{"compound": "clean Si(001)-(2×1)", "system": "reaction SiCl4(g) → SiCl3* + Cl* (dissociative adsorption; the two halves go to the two atoms of one dimer) at whichever two nearby dimer atoms give the lowest path (bare Si and bare Si), 2.36 nm² cell", "method": "transition-state theory on rev-vdW-DF2//r²SCAN+rVV10", "remark": "r2SCAN+rVV10 missed its lab check on barriers", "log10 of the number of barrier crossings per second per free site from the gas at 1 Torr, 400 °C": 1.9, "log10 of the number of barrier crossings per second per free site from the gas at 1 Torr, 600 °C": 1.9, "log10 of the number of barrier crossings per second per free site from the gas at 1 Torr, 800 °C": 1.9, "log10 of the number of barrier crossings per second per free site from the gas at 1 Torr, 1000 °C": 1.9, "log10 k_ads→TS (k in s⁻¹) at 400 °C": 9.8, "log10 k_ads→TS (k in s⁻¹) at 600 °C": 10.3}
{"compound": "(110) face of germanium capped with hydrogen atoms", "system": "reaction Si2H6(g) + H* → SiH3* + SiH4(g) (exchange with a surface group; the molecule's Si atom gives one of its own H atoms to the leaving group, and takes the surface's) at a surface Ge atom, 1.36 nm² cell", "method": "transition-state theory on ωB97M-V//r²SCAN+rVV10", "remark": "not checked against measurements", "log10 of the number of barrier crossings per second per free site from the gas at 1 Torr, 300 °C": -11.6, "log10 of the number of barrier crossings per second per free site from the gas at 1 Torr, 400 °C": -9.4, "log10 of the number of barrier crossings per second per free site from the gas at 1 Torr, 500 °C": -7.8, "log10 k_ads→TS (k in s⁻¹) at 300 °C": -3.7, "log10 k_ads→TS (k in s⁻¹) at 400 °C": -1.3, "log10 k_ads→TS (k in s⁻¹) at 500 °C": 0.5}
{"compound": "Cl-passivated Si(001)-(2×1)", "system": "reaction SiH4(g) + Cl* → SiH3* + HCl(g) (exchange with a surface group; the two bonds swap partners) at a surface Ge atom next to Ge, 2.36 nm² cell", "method": "transition-state theory on HSE06-D3(BJ)//r²SCAN+rVV10", "remark": "not checked against measurements; other bonds change too", "log10 of the number of barrier crossings per second per free site from the gas at 1 Torr, 400 °C": -7.6, "log10 of the number of barrier crossings per second per free site from the gas at 1 Torr, 600 °C": -5.1, "log10 of the number of barrier crossings per second per free site from the gas at 1 Torr, 800 °C": -3.5, "log10 of the number of barrier crossings per second per free site from the gas at 1 Torr, 1000 °C": -2.4}
{"compound": "otherwise H-covered 4H-SiC(000-1) with bilayer steps", "system": "reaction SiHCl3(g) → SiHCl2* + Cl* (dissociative adsorption; SiHCl2 goes to the C atom and Cl to the Si atom) at an atom of a step's edge and a top atom bonded to it (bare Si and bare C), 2.62 nm² cell", "method": "transition-state theory on r²SCAN+rVV10", "remark": "this method missed its lab check on barriers", "log10 of the number of barrier crossings per second per free site from the gas at 1 Torr, 1100 °C": 2.7, "log10 of the number of barrier crossings per second per free site from the gas at 1 Torr, 1350 °C": 2.5, "log10 of the number of barrier crossings per second per free site from the gas at 1 Torr, 1600 °C": 2.5}
{"compound": "hydroxylated (101) surface of α-cristobalite SiO2, 4.9 OH nm⁻², all single silanols", "system": "reaction O-Si(nPr)(OMe)2* + H → O-Si(OMe)2* + C3H8 (ligand's removal by a hydrogen atom; following O-H* + Si(nPr)(OMe)3 → O-Si(nPr)(OMe)2* + MeOH; the grafted Si is bonded to one O of the surface), 1.63 nm² cell", "method": "transition-state theory on rev-vdW-DF2//r²SCAN+rVV10", "remark": "not checked against measurements", "log10 of the number of barrier crossings per second per free site from the gas at 1 Torr, 100 °C": -8.8, "log10 of the number of barrier crossings per second per free site from the gas at 1 Torr, 200 °C": -5.8, "log10 of the number of barrier crossings per second per free site from the gas at 1 Torr, 300 °C": -3.8, "log10 of the number of barrier crossings per second per free site from the gas at 1 Torr, 400 °C": -2.5}
{"compound": "OH-terminated β-Ga2O3(010) with 5.8 terminal OH/nm² plus 5.8 bridging OH/nm²", "system": "reaction OH* + EtSH → SEt* + H2O (surface group's replacement), 1.37 nm² cell", "method": "transition-state theory on r²SCAN+rVV10", "remark": "not checked against measurements; the products lie above the transition state", "log10 of the number of barrier crossings per second per free site from the gas at 1 Torr, 300 °C": 4.2, "log10 of the number of barrier crossings per second per free site from the gas at 1 Torr, 400 °C": 3.6, "log10 k_ads→TS (k in s⁻¹) at 100 °C": 8.7, "log10 k_ads→TS (k in s⁻¹) at 200 °C": 9.6, "log10 k_ads→TS (k in s⁻¹) at 300 °C": 10.2, "log10 k_ads→TS (k in s⁻¹) at 400 °C": 10.6}
{"compound": "HfO2(-111) (monoclinic, chlorinated surface, 9.2 Cl/nm²)", "system": "ligand transfer Cl* + BBr3 → Br* + BClBr2, which hands Br to a top Hf atom (originally bonded to 4 O and 3 Cl), 1.31 nm² cell", "method": "transition-state theory on r²SCAN+rVV10", "remark": "this method missed its lab check on barriers; a lower path may exist; includes the strain of a crowded layer", "common logarithm of the reaction frequency per free site in s⁻¹ at 150 °C, gas supplied at 1 Torr": -14.5, "common logarithm of the reaction frequency per free site in s⁻¹ at 250 °C, gas supplied at 1 Torr": -11.6, "common logarithm of the reaction frequency per free site in s⁻¹ at 350 °C, gas supplied at 1 Torr": -9.6, "log10 k_ads→TS (s⁻¹) at 150 °C, adsorbed state as reactant": -6.8, "log10 k_ads→TS (s⁻¹) at 250 °C, adsorbed state as reactant": -3.2, "log10 k_ads→TS (s⁻¹) at 350 °C, adsorbed state as reactant": -0.8}